compound; space group; case; functional; remark; result
Al3PSb2; P3m1, trigonal; Si-on-P substitution (site 2 of 2), 1 in 8; DFT-r2SCAN; -; "lattice constant a 4.194 Å; lattice constant c 20.79 Å; mean distance from the doped site to its 4 nearest neighbours 2.465 Å; change in volume per atom 0.310 %"
Hf4Fe4Ir2Rh2Al3In; Fmm2, orthorhombic; -; N12; -; "density of states within about 0.4 eV of the Fermi level 0.278 states/eV per atom; energy of mixing from Hf2Fe2IrRhAl2 and Hf2Fe2IrRhIn2 in the P-4m2 structure 7.203 meV/atom"
Hf10VSnSb4; C2, monoclinic; Zr-on-Hf substitution (6-fold site), 1 in 20; DFT-PBEsol; -; substitution energy -0.28 eV
FeCoPt5Ni3; Cm; -; DFT-PBEsol; -; net magnetic moment 0.88 μB/atom
GeTe2 (germanium ditelluride); I-42d, tetragonal; (110) surface, 20.5 Å film; DFT (LDA); doubtful: it includes the strain energy of another functional's geometry; surface energy 0.40 J/m2
D019 trinickel aluminide; -; -; MACE-MPA-0 (machine-learned potential); -; volume 11.3 Å³/atom
BiSBr; P21/m; sheet, 5 layers; HISS; -; ionization energy 7.22 eV
Hf5In; P-62m, hexagonal; -; DFT-PBEsol; -; density of states within about 0.4 eV of the Fermi level 0.832 states/eV per atom
Hf3In5; Cmmm, orthorhombic; -; DFT-HSE06; -; density of states within about 0.4 eV of the Fermi level 0.426 states/eV per atom
Fe2Ge; I4/mmm, tetragonal; (100) surface, 7.6 Å film; r²SCAN+rVV10; -; calculated band gap 0.00 eV
C49 hafnium digermanide; -; (110) surface, 7.3 Å film; DFT-r2SCAN; -; density of states within about 0.2 eV of the Fermi level 0.435 states/eV per atom
Ru2Rh3CoAl6; I4/mmm, tetragonal; neutral Ru on the Rh site (site 2 of 2), 24-atom cell, from the pure elements; MACE-MPA-0 (machine-learned potential); -; formation energy 0.74 eV
Ag7Cu2; C2/m, monoclinic; (100) surface, 17.3 Å film; BEEF-vdW; doubtful: it includes the strain energy of another functional's geometry; surface energy 1.00 J/m2
LiH2AsOF6; Imma, orthorhombic; Mn-on-Li substitution, 1 in 4; r²SCAN+rVV10; -; "net spin moment of the cell 4 μB; largest spin moment on one atom 4.332 μB"
V2PtNi8; C2/m; (001) surface, 10.8 Å film; SevenNet-l3i5 (machine-learned potential); -; surface energy 2.71 J/m2
Y2ScGaN4; C2/m, monoclinic; -; HISS+SOC; -; calculated smallest direct gap 2.950 eV